First-principles data

Compound; Space group; Case; Theory; Remark; Work function φ [eV]; expt.
Co; P63/mmc; (40-43) surface, unreconstructed, terrace ending in a close pair of planes, vicinal to (10-11), lowest-energy edge termination in PBEsol, whose least coordinated atom is Co with 8 neighbours; r²SCAN+rVV10 on rescaled PBEsol geometries; not checked against measurements; 4.8; Co (hcp, P63/mmc): work function = 5 eV